DFT results

| crystal | symmetry | case | theory | V/N [Å³/atom] |
|---|---|---|---|---|
| Mg4Pt2GaSn | P-6m2, No. 187 | ε_[1-100] = +1%, uniaxial | DFT-PBEsol | 18.6 |